Crystal & Space group & System & Theory & Theoretical band gap [eV] \\
\hline
NiPtCoW & Pmmm & +1.6% (001) biaxial strain, out-of-plane dimension fixed & DFT (PBEsol) & 0.00 \\